First-principles data

Calculations on a tetragonal P4mm PbZr₀.₅Ti₀.₅O₃(001) ferroelectric capacitor with Rh(001) electrodes under short-circuit boundary conditions (16 cation planes thick, ending in (Zr,Ti)O2 below and PbO above, ordered alloy, fcc Rh strained to fit the film, single domain, polarized away from the top interface) with r2SCAN+rVV10 (remark: not checked against measurements) yield a mean out-of-plane polar shift between the cation and anion sublattices in the bulk of 0.42 angstrom.
With r2SCAN+rVV10, we obtain for a zero-bias junction of FE Hf₀.₅Zr₀.₅O₂(001) (Pca2_1) with O-terminated IrO₂(100) on both sides (8 cation planes thick, ordered alloy, rutile IrO2 strained to fit the film, abrupt single-domain model, polarization counted from cubic fluorite, with 1/2 N added for each outermost cation at its top interface, polarized away from the top interface) (remark: not checked against measurements) a mean out-of-plane polar shift between the cation and anion sublattices in the bulk of 0.29 angstrom.
Calculations on a short-circuited Pt(111)/Hf₀.₅Zr₀.₅O₂(111)/Pt(111) capacitor with the film in the ferroelectric Pca2_1 phase (6 cation planes thick, ordered alloy, fcc Pt strained to fit the film, abrupt single-domain model, polarization counted from cubic fluorite, with Si in place of all the outermost cations at its top interface, polarized away from the top interface) with r2SCAN+rVV10 (remark: not checked against measurements; the film became distorted at an interface) yield a mean out-of-plane polar shift between the cation and anion sublattices in the bulk of 0.17 angstrom.
Calculations on a shorted capacitor of tetragonal (P4mm) KNbO3 (001) between VN(001) electrodes (17 cation planes thick, ending in KO, rock-salt VN strained to fit the film, started as one domain, polarity named as it started) with r2SCAN+rVV10 (remark: not checked against measurements) yield a mean out-of-plane polar shift between the cation and anion sublattices in the bulk of 0.14 angstrom.
With r2SCAN+rVV10, we obtain for a short-circuited stack of SrO-terminated SrRuO₃(001) bottom electrode, tetragonal P4mm PbTiO₃ (001) film and Ag(001) top electrode (17 cation planes thick, ending in TiO2, cubic perovskite SrRuO3 and fcc Ag strained to fit the film, abrupt single-domain model, polarized away from the top interface) (remark: not checked against measurements) a mean out-of-plane polar shift between the cation and anion sublattices in the bulk of 0.41 angstrom.